Mo(110) with half a monolayer of O adsorbed at three-fold hollows in a (2×1) pattern, surface Mo atom (bonded to O and 10 Mo, and to C of the adsorbate; 1.1 Å below the adsorbate-free surface's top heavy atom) beside intact adsorbed butanal, coverage 0.89 per nm² by r2SCAN ΔSCF on r2SCAN+rVV10 geometries (remark: its lab check passed, but had no case like this) => core-level Mo 3d5/2 binding energy (from the Fermi level, calibrated to one measured line) 228.16 eV, core-level Mo 3d5/2 binding-energy shift (relative to the substrate's own line) 0.26 eV, initial-state part of the Mo 3d5/2 shift (relative to the substrate's own line) 0.38 eV, final-state (screening) part of the Mo 3d5/2 shift (relative to the substrate's own line) -0.12 eV